Computed values

| formula | symmetry | system | method | remark | result |
|---|---|---|---|---|---|
| Mg₅Ni intermetallic | P4/mmm, no. 123 | - | EAM (force field) | doubtful: it relaxed to a cell whose proportions differ from the given one's by over 8%; without LO-TO splitting | highest phonon wavenumber at q = 0 (without LO–TO splitting) 270 cm^-1 |
| CoPdNi₄ intermetallic | Cmmm, no. 65 | (001) biaxial strain, ε = +2.25% | WC | - | density of electronic states g(E) within roughly 0.2 eV on either side of the Fermi level 1.448 states/eV per atom; near-EF spin polarization -78.88 %; largest local spin magnetic moment μ_spin 1.887 μB |
| ordered Sc₀.₅Al₀.₅N | P4̄m2, no. 115 | - | WC | - | calculated band gap 2.1 eV |
| CsNaGe2F6 | Pm | - | PBEsol | - | Debye temperature from elastic constants 135.2 K |
| MgHf₂Au₃ intermetallic | P4/mmm, no. 123 | - | optB86b-vdW | - | density of electronic states g(E) within roughly 0.2 eV on either side of the Fermi level 0.768 states/eV per atom |
| ordered Mg₀.₂₅Hg₀.₅Zn₀.₂₅Te | I4̄2m, no. 121 | - | DD-r2SCANH | - | calculated band gap 1.3 eV |
| Pt3SeS3Te2 | P3m1 | -1.2% biaxial strain in the (0001) plane | rVV10 | - | density of electronic states g(E) within roughly 0.2 eV on either side of the Fermi level 0.369 states/eV per atom; strain energy per atom 2.879 meV atom⁻¹; ⟨σ∥⟩ (tension positive) -1.807 GPa |
| ordered Ga₀.₇₅Al₀.₂₅As₀.₂₅P₀.₇₅ | Pmm2, no. 25 | - | HISS+SOC | - | maximum zone-centre phonon frequency ω_max of the modelled cell 441.5 cm^-1 |
| CuAgGeS₂Te | Cm, no. 8 | (010) biaxial strain, ε = -1.5% | r2SCAN | - | maximum first-shell bond length around germanium 2.228 Å; (010) out-of-plane strain 1.246 % |
| copper molybdenum arsenide Cu₃MoAs₂ | P4̄m2, no. 115 | - | r2SCAN+SOC | - | density of electronic states g(E) within roughly 0.2 eV on either side of the Fermi level 0.302 states/eV per atom |
| potassium lead antimonide KPbSb | P6₃mc, no. 186 | - | PET-MAD-S 1.6+D3(BJ) (machine-learned potential) | - | bulk modulus K 22 GPa |
| WRuIr₂ intermetallic | I4̄m2, no. 119 | - | HSE06 | - | atomic volume 14 A^3/atom |
| rubidium lithium molybdenum fluoride Rb₂LiMoF₆ | Fm3̄m, no. 225 | - | HISS | - | atomic volume 15 A^3/atom |
| Y₂CF₂ | P3̄m1, no. 164 | - | r2SCAN | without LO-TO splitting | highest phonon wavenumber at q = 0 (without LO–TO splitting) 550 cm^-1 |
| Hf₂SnN MAX phase | P6₃/mmc, no. 194 | - | LDA | - | density of electronic states g(E) within roughly 0.2 eV on either side of the Fermi level 0.372 states/eV per atom |
| magnesium hafnium antimonide MgHfSb | P4/nmm, no. 129 | - | PET-OMAD-S (machine-learned potential) | - | ΔHf -0.5 eV atom⁻¹ |